Calculated properties

[r²SCAN] trigonal Al6Ta10B (P-31m, trigonal): Fermi-level DOS including spin-orbit effects = 0.56 per eV per atom, E_coh (SOC) = 6.41 eV per atom
[r²SCAN] hexagonal AuSc4SiC2 (P-6m2, hexagonal): Fermi-level DOS including spin-orbit effects = 0.49 per eV per atom
[r²SCAN] orthorhombic AlIr2La2 (Cmce, orthorhombic): Fermi-level DOS including spin-orbit effects = 0.80 per eV per atom, E_coh (SOC) = 5.65 eV per atom
[r²SCAN] CuAu (Imma): Fermi-level DOS including spin-orbit effects = 0.26 per eV per atom
[r²SCAN] orthorhombic Pt2MgCa2 (Immm, orthorhombic): Fermi-level DOS including spin-orbit effects = 0.42 per eV per atom, E_coh (SOC) = 4.14 eV per atom
[r²SCAN] orthorhombic Pt3Mg3Y2La (Amm2, orthorhombic): Fermi-level DOS including spin-orbit effects = 0.69 per eV per atom, E_coh (SOC) = 4.59 eV per atom
[r²SCAN] tetragonal PtRhTaTi (I-4m2, tetragonal): Fermi-level DOS including spin-orbit effects = 0.61 per eV per atom, E_coh (SOC) = 6.31 eV per atom
[r2SCAN+rVV10] monoclinic PuRhRbS3 (P2_1/m, monoclinic): Fermi-level DOS including spin-orbit effects = 0.58 per eV per atom
[r²SCAN] hexagonal BiMg14Sb (P-6m2, hexagonal): Fermi-level DOS including spin-orbit effects = 0.33 per eV per atom
[r²SCAN] Ru3Pt2 (C2/m): Fermi-level DOS including spin-orbit effects = 1.06 per eV per atom, E_coh (SOC) = 5.69 eV per atom
[r²SCAN] PtZnSi (Pnma): Fermi-level DOS including spin-orbit effects = 0.29 per eV per atom, E_coh (SOC) = 4.27 eV per atom
[r²SCAN] hexagonal Al3PtCa2 (P6_3/mmc, hexagonal): Fermi-level DOS including spin-orbit effects = 0.38 per eV per atom, E_coh (SOC) = 4.09 eV per atom
[r²SCAN] tetragonal Fe3Zr2Hf (P4/mmm, tetragonal): Fermi-level DOS including spin-orbit effects = 0.37 per eV per atom, E_coh (SOC) = 5.23 eV per atom
[r²SCAN] tetragonal Al4Rh5Hf (P4/mmm, tetragonal): Fermi-level DOS including spin-orbit effects = 0.24 per eV per atom, E_coh (SOC) = 5.77 eV per atom
[r²SCAN] rhombohedral ZrAm4O10 (R-3m, rhombohedral): Fermi-level DOS including spin-orbit effects = 0.73 per eV per atom
[r²SCAN] monoclinic PtCoGe2 (P2_1/m, monoclinic): Fermi-level DOS including spin-orbit effects = 0.18 per eV per atom
[r2SCAN+rVV10] monoclinic Bi2Ba6AsS (P2_1/c, monoclinic): Fermi-level DOS including spin-orbit effects = 0.38 per eV per atom
[r²SCAN] Sc6GaSb2 (P-62m): Fermi-level DOS including spin-orbit effects = 0.65 per eV per atom
[r²SCAN] tetragonal Mo4WSi3 (I4/mcm, tetragonal): Fermi-level DOS including spin-orbit effects = 0.52 per eV per atom
[r²SCAN] orthorhombic Ga3V4Ta (Immm, orthorhombic): Fermi-level DOS including spin-orbit effects = 0.54 per eV per atom
[r²SCAN] tetragonal SnInZn2Sr (I4mm, tetragonal): Fermi-level DOS including spin-orbit effects = 0.22 per eV per atom
[r²SCAN] orthorhombic GaPt6Fe5 (Immm, orthorhombic): Fermi-level DOS including spin-orbit effects = 0.45 per eV per atom
[r2SCAN+U] tetragonal SrNiCmO4 (I4mm, tetragonal): Fermi-level DOS including spin-orbit effects = 0.19 per eV per atom
[r²SCAN] tetragonal GaZn2Ir2 (P4/mbm, tetragonal): Fermi-level DOS including spin-orbit effects = 0.31 per eV per atom